First-principles data

compound; space group; case; functional; remark; surface formation energy [J/m²]; experiment
orthorhombic Ca₂Sn; -; (001) surface, film thickness 14.4 Å; rev-vdW-DF2; doubtful: it includes the strain energy of another functional's geometry; 1.06; -
nickel indium antimonide (Ni₃In₂Sb₂); C2/m; (001) surface, film thickness 14.9 Å; PBEsol; -; 0.78; -
ZnTe; F-43m; (110) surface, 6.4 Å film; r2SCAN+D3(BJ); doubtful: it includes the strain energy of another functional's geometry; 0.47; surface energy 0.56 J/m² ((110) face, fracture energy, fracture experiments)
CdSnSeTe; R3m; (112̄0) surface, film thickness 8.5 Å; PBEsol; -; 0.30; -
TiW₃ intermetallic; C2/m; (100) surface, film thickness 8.9 Å; PBEsol; -; 3.23; -
CoPtNi intermetallic; P3m1; (112̄0) surface, film thickness 6.5 Å; PET-OMat-S (machine-learned potential); -; 2.27; -
GdPt3; Pm-3m; (111) surface, 9.4 Å film; PBEsol; -; 1.75; -
Ga₂NAs; P3m1; (112̄0) surface, film thickness 3.6 Å; PET-OMAD-S (machine-learned potential); -; 0.16; -